Computed values

When the gas-phase atomization of BCl to B + Cl is calculated with PBE0-D3(BJ)//ωB97X-D3(BJ) (remark: not checked against measurements), the bond dissociation energy at 0 K is 5.25 eV. We ran r2SCAN+rVV10//rev-vdW-DF2 on CH3CH(CH3)CH(CH3)CH3 adsorbed on the Ru (0001) facet (remark: the same calculation in rev-vdW-DF2 missed its lab check) and found that its adsorption energy (negative if bound) is -0.89 eV and its formation energy (against CH4(g) and H2(g)) is 2.70 eV. We ran B3LYP-D4/C-PCM on the aqueous cleavage of the Si-Sn bond of SiH2(OH)-SnH3 (a cluster model of SiGeSn) by F⁻ (3 further explicit waters, etchant at 1 mol/L, direct path with no adduct) (remark: this method missed its lab check; a lower path may exist) and found that its Gibbs energy rise at 25 °C (between the two points that set ωB97M-V's barrier) is 57.3 kJ/mol. When the gas-phase dissociative electron attachment e⁻ + TiCp(NMe2) → TiCp⁻ + NMe2 is calculated with r2SCAN-D4//ωB97X-D3(BJ) (remark: not checked against measurements; a ground state's spin is unsure; an electronic state is unsure), the thermochemical threshold energy at 0 K is 3.21 eV. When a single O2 molecule in an interstitial position in amorphous 1:3 In-Zn oxide (EF at CBM, vs. O2(g), site bordering a void, molecular O2 with S = 1 for q = 0, one O without metal bonds, the other with O–Zn bond length 2.27 Å) is calculated with HISS (remark: a learned potential made the glass; not checked against measurements, and a related check on crystals missed; without dispersion; one site in one model), the formation energy (charge 0) is 1.34 eV and the formation energy (charge -1) is -0.08 eV. We ran r2SCAN+rVV10//rev-vdW-DF2 on the reaction SiClF* → SiCl* + F* on Si-terminated C54-TiSi2(111) precovered with 17.6 Si per nm² (1.36 nm² cell) (remark: the same calculation in rev-vdW-DF2 missed its lab check on clean surfaces' barriers; the surface itself rearranges; the layer rearranges into a lower form than its reference; the layer has a lower arrangement that the search missed; the search may have missed a lower arrangement of the layer) and found that its activation barrier from the adsorbed reactant is 1.12 eV. We ran r²SCAN on C replacing Si at the coincidence heterointerface of the tetragonal polymorph of MoSi2, (110) face, and the Ti-terminated (111) face of TiN (most open Si site, solute density 1/0.71 nm⁻², coincidence cell 4:9, twist 0.1°, ε(TiN) = 0.9%, 0.6%) (remark: not checked against measurements; an idealized interface, with no sites tried inside the TiN; the solute relaxes over 1 Å off that site) and found that its segregation energy from a substitutional site in bulk MoSi2 (negative if bound) is -1.44 eV. When a B atom (in B2H6; bonded to 4 H, and to Ta of the surface) of reacted B2H6 (rearranged) on bare, distorted (100) surface of cubic TaN (coverage 0.65 × 10¹⁴ cm⁻²) is calculated with PBEsol ΔSCF on r2SCAN+rVV10 geometries (remark: not checked against measurements; the thin slab distorts; the surface is metastable, as it has a lower form; the slab is probably too thin, so it may be 0.4 eV off; other products may be lower), the core-level B 1s binding-energy shift (relative to B bonded to 4 H and B in gaseous B2H6, after adding the adsorbate-free surface's work function) is -3.85 eV. We ran B2GP-PLYP-D3(BJ)//ωB97X-D3(BJ) on the gas-phase dissociative electron attachment e⁻ + Ti(OtBu)2 → Ti(OtBu) + OtBu⁻ (remark: not checked against measurements; a ground state's spin is unsure; spin-contaminated) and found that its thermochemical threshold energy at 0 K is 3.46 eV. When an N atom (in a molecule with no bond to the surface; bonded to 2 C and Si; one of 2 alike) of intact adsorbed SiH(NMe2)3 on α-cristobalite SiO2(101) with 4.9 single silanols per nm² (coverage 0.61 per nm²) is calculated with r2SCAN+rVV10, the bond length N-C is 1.45 Å, the bond length N-Si is 1.71 Å and the height above the adsorbate-free surface's top heavy atom is 2.6 Å. We ran r2SCAN+rVV10 on pseudomorphic Co on Ni(111) (remark: this method missed its lab check on wetting; the program warned about an electronic state; the reference is hcp Co, though this method puts fcc lower) and found that its energy per atom to add monolayer 2 from the unstrained bulk metal is -0.11 eV and its energy per atom to add monolayer 3 from the unstrained bulk metal is 0.01 eV. When the gas-phase dissociative ionization e⁻ + C6H5Cl → Ph⁺ + Cl + 2 e⁻ (parent molecule: chlorobenzene) is calculated with B2GP-PLYP-D3(BJ)//ωB97X-D3(BJ) (remark: this method's mean absolute error is over its lab check's limit), the thermochemical threshold energy at 0 K is 12.29 eV. We ran a collision-limit estimate on ωB97M(2)//PBE0-D3(BJ) on the gas-phase reaction ZnMeEt → ZnEt + Me (remark: not checked against measurements) and found that its log10 of an upper bound on the high-pressure rate constant in s⁻¹ (200 °C) is -16.4, its log10 of an upper bound on the high-pressure rate constant in s⁻¹ (300 °C) is -10.4 and its log10 of an upper bound on the high-pressure rate constant in s⁻¹ (400 °C) is -6.2. When an ordered monolayer of the sulfonic acid C8H18O3S (R-SO3H → RSO3* + H*, R = octyl, H* on a surface anion) on bare Cu2O(111) (3.23 molecules per nm², 1 per cell) is calculated with optB88-vdW on rev-vdW-DF2 geometries (remark: not checked against measurements; a non-stoichiometric surface may be more stable; includes a rearrangement of the surface), the reaction energy per molecule (from the uncoated surface and the gas, negative if favourable) is -3.07 eV. When the gas-phase reaction TiCpCl3 → TiCl3 + Cp is calculated with PBE0-D3(BJ), the shortest Ti-C distance to the leaving ligand in the reactant is 2.338 Å, the longest Ti-C distance to the leaving ligand in the reactant is 2.350 Å, the total Wiberg-Mayer bond order to the leaving ligand is 1.36, the Bader charge on the leaving ligand in the reactant is -0.27 e and the electronic dissociation energy to unrelaxed fragments is 387 kJ/mol. When the gas-phase dissociation IrCp(chd) → Ir(chd) + Cp (chd: 1,3-cyclohexadiene) is calculated with PBE0-D3(BJ)//ωB97X-D3(BJ) (remark: not checked against measurements), the bond dissociation energy at 0 K is 5.45 eV. We ran r2SCAN+rVV10 on the reaction Si2H6(g) → Si2H5* + H* (dissociative adsorption) at the two atoms of one dimer (bare Si and bare Si) on clean Si(001)-2×1, with one Ga atom in the nearest like top site that isn't bonded to the site (2.36 nm² cell) and found that its length of the new Si-Si bond in the product is 2.34 Å and its length of the new H-Si bond in the product is 1.49 Å. When an isolated system of one neutral rhodium atom and one neutral tellurium atom (lowest electronic state identified) is calculated with scalar-relativistic r2SCAN, the energy of the next electron configuration found above the lowest (1.1 Å apart) is 0.20 eV, the energy of the next electron configuration found above the lowest (1.2 Å apart) is 0.20 eV, the energy of the next electron configuration found above the lowest (1.3 Å apart) is 0.74 eV, the energy of the next electron configuration found above the lowest (1.4 Å apart) is 0.48 eV, the energy of the next electron configuration found above the lowest (1.5 Å apart) is 0.01 eV and the energy of the next electron configuration found above the lowest (1.6 Å apart) is 0.20 eV. When a single gas-phase pair of neutral Zr atoms (lowest state found, E_int/Vnn, with Vnn the nuclear repulsion energy) is calculated with scalar-relativistic r2SCAN (remark: not checked against measurements; the basis may hold a barely bound electron too tightly), the screening function (0.35 Å apart) is 0.100. We ran r2SCAN+rVV10 on a slab model of the monoclinic HfO2 (011) surface (P21/c, free-standing, 4 cation layers) (no adsorbates) (remark: not checked against measurements) and found that its mean cation Bader charge in cation layer 1 (counted from the surface, mean of both faces) is 2.58 e and its mean cation Bader charge in cation layer 2 (counted from the surface, mean of both faces) is 2.63 e. When anatase TiO2 with 1 Sc for Ti and 1 Ta for Ti in 8 formula units (lowest arrangement found, stress-free, space group P-42m) is calculated with r2SCAN+rVV10 (remark: not checked against measurements), the largest displacement of O from its ideal site is 0.13 Å. We ran PBEsol ΔSCF on r2SCAN+rVV10 geometries on a surface Cu atom (bonded to 9 Cu, and to Cl and Hf of the adsorbate; 0.1 Å above the adsorbate-free surface's top heavy atom; one of 3 alike) beside intact adsorbed HfCl4 on bare Cu(111) (coverage 1.14 per nm²) (remark: its lab check passed, but had no case like this) and found that its core-level Cu 2p3/2 binding energy (from the Fermi level, calibrated to one measured line) is 932.63 eV and its core-level Cu 2p3/2 binding-energy shift (relative to the substrate's own line) is -0.18 eV. When Sb incorporated on the Si sublattice in zircon-type HfSiO4 is calculated with r²SCAN (remark: this charge state isn't settled), the Bader charge of the Sb atom (defect charge -3) is 1.05 e. We ran PBEsol on B-substituted wurtzite Al0.67Sc0.33N (8.33% cation-site substitution) ((0001) epitaxial film, +2% biaxial strain, alloy modeled by one Al28Sc16B4N48 SQS) (remark: not checked against measurements) and found that its lattice constant a is 3.317 Å and its lattice constant c is 4.743 Å. We ran rev-vdW-DF2//r2SCAN+rVV10 on the reaction Ta(NMe2)5 → Ta(NMe2)4* + NMe2* (Ta(NMe2)5 = pentakis(dimethylamido)tantalum) at a full inhibitor layer of butanethiol (bound by BuSH → C4H9* + S* + ½ H2; 2.7 per nm²), less one molecule per cell, on clean W(110) (lateral cell area: 1.48 nm²) (remark: not checked against measurements; from a constrained structure, not a true saddle; the inhibitors move aside, over an unknown barrier) and found that its transition-state energy (relative to the separated reactants) is 0.14 eV, its activation barrier (from the adsorbed state) is 1.23 eV and its shift of the transition-state energy by the inhibitor (inhibited less uninhibited surface, each at its best site) is 2.18 eV. When an O atom (bonded to 2 Ga and 1 Zn; 3.60 Å from the defect) at interstitial H (charge -1; as a hydroxyl; nearest metals Ga at 2.5 Å, Ga at 2.6 Å, Zn at 2.6 Å, Ga at 2.8 Å and Zn at 2.9 Å) in a-InGaZnO4 (cooling rate 270 K/ps) is calculated with r²SCAN (remark: not checked against measurements; a learned potential made the glass; it may ionize in a larger cell; metals trap two of the electrons, and in HSE06 such forms are almost never as stable as charge +1; without the cell's charged background, about 0.2 eV higher per unit of positive charge; with the core hole its sign may differ), the initial-state O 1s binding-energy shift (relative to its element's mean in the defect-free film) is 0.58 eV and the initial-state O 1s binding-energy shift (relative to the same atom without the defect) is -0.01 eV. When t-ZrO2 (space group P42/nmc) co-doped with 6.25% La and 3.12% Ge on cation sites plus 1.56% compensating V_O per O site (0 GPa, Zr29La2GeO63 quasirandom supercell, single configuration) is calculated with HSE06 on r2SCAN+rVV10 geometries (remark: the same calculation in r2SCAN+rVV10 missed its lab check), the energy relative to the polar Pca21 phase is -29.1 meV per formula unit. We ran HSE06 on r2SCAN geometries on Te-doped 3C-SiC (F-43m) with 3.7% of the Si sites substituted (1.8×10²¹ cm⁻³) (ordered neutral dopants, r2SCAN lattice parameters of the pristine host, site symmetry -43m, spin-orbit coupling neglected) (remark: not checked against measurements; another form is close in energy, and other methods may prefer it) and found that its number of free electrons per dopant is 2. When the elementary step AlClI* → AlCl* + I* at the Al/Ni-terminated (110) surface of NiAl is calculated with RPBE//rev-vdW-DF2 (remark: this method puts whole depositions too far uphill), the reaction energy (each species adsorbed separately) is -0.06 eV. We ran r2SCAN with HSE06 band edges on interstitial W in C (Fd-3m) (remark: a lower state may be missing; a charge may not be stable) and found that its highest stable charge is 2 e. We ran r2SCAN+rVV10 on rescaled r2SCAN geometries on the bound Ar–vacancy pair, with the vacancy on the N site, in TiN (Fm-3m) (Ar coordinated by 6 Ti and 12 N) (remark: not checked against measurements; the small cell strains the interstitial, raising its energy) and found that its binding energy of interstitial Ar to the vacancy (positive if they attract, without zero-point energy) is 6.75 eV and its binding energy of interstitial Ar to the vacancy (positive if they attract, with zero-point energy from r2SCAN) is 6.75 eV. We ran ωB97M-V/SMD//B3LYP-D4 on the aqueous cleavage of the P-O bond of [P(O)(OH)2-OP(O)2(OH)]⁻ by water (in neat water with 3 additional explicit waters, direct route without adduct formation) (remark: this method missed its lab check; the change with temperature is unreliable) and found that its Gibbs energy barrier at 80 °C (largest rise from the reactants or any minimum reached first) is 117.9 kJ/mol, its log10 of the Eyring rate per bond in s⁻¹ (80 °C, in pure water) is -4.6, its Gibbs energy barrier at 160 °C (largest rise from the reactants or any minimum reached first) is 122.3 kJ/mol and its log10 of the Eyring rate per bond in s⁻¹ (160 °C, in pure water) is -1.8.